amorphous mixed oxide of indium, gallium and zinc in the atomic proportions 10:1:1, In atom (bonded to 5 O at 2.08 to 2.29 Å), defect-free, melt-quenched sample 2; r2SCAN (remark: such values missed their lab check, which had only other elements; a learned potential made the glass); ¹¹⁵In C_Q: 126 MHz; ηQ: 0.67
non-crystalline In-Zn oxide of metal composition In:Zn = 1:1, In atom (bonded to 5 O; 2.63 Å from the defect) at interstitial H (charge +1; as a hydroxyl; nearest metals In at 2.3 Å, Zn at 2.5 Å, In at 2.6 Å, In at 2.6 Å and In at 2.9 Å); HSE06 on r2SCAN geometries (remark: such values missed their lab check, which had only other elements; a learned potential made the glass); ¹¹⁵In C_Q: 270 MHz
amorphous In2O3, In atom (bonded to 5 O; 3.17 Å from the defect) at an O vacancy holding one H (charge -1; as H on metal; the missing O was bonded to 3 In; nearest metals In at 2.1 Å, In at 2.4 Å, In at 2.5 Å, In at 3.2 Å and In at 3.6 Å); r2SCAN (remark: such values missed their lab check, which had only other elements; a learned potential made the glass; it may ionize in a larger cell; metals trap two of the electrons, and in HSE06 such forms are almost never as stable as charge +1; includes a lasting rearrangement of the glass); ¹¹⁵In C_Q: 188 MHz; ηQ: 0.77
amorphous mixed oxide of indium, gallium and zinc in the atomic proportions 4:2:3, In atom (bonded to 5 O at 2.02 to 2.33 Å), defect-free, melt-quenched sample 3; HSE06 on r2SCAN geometries (remark: such values missed their lab check, which had only other elements; a learned potential made the glass); ¹¹⁵In C_Q: 201 MHz